Crystal, Case, Theory, Remark, ¹⁷O quadrupole coupling constant (C_Q) [MHz], Quadrupole asymmetry parameter η
amorphous InGaZnO4 of low density (4.75 g/cm³), "O atom (neighbours Zn at 1.94 Å (which has 4 O), In at 2.04 Å (5 O), In at 2.20 Å (3 O); 3.68 Å from the defect) at an O vacancy holding one H (charge -1; as H on metal; the missing O was bonded to 2 In and 1 Ga; nearest metals Ga at 1.7 Å, In at 1.9 Å, Ga at 3.3 Å, Zn at 3.6 Å and In at 3.7 Å)", r²SCAN, "such values missed their lab check; a learned potential made the glass; it may ionize in a larger cell; metals trap two of the electrons, and in HSE06 such forms are almost never as stable as charge +1; the sign means little, as η is near 1", -5.64, 0.99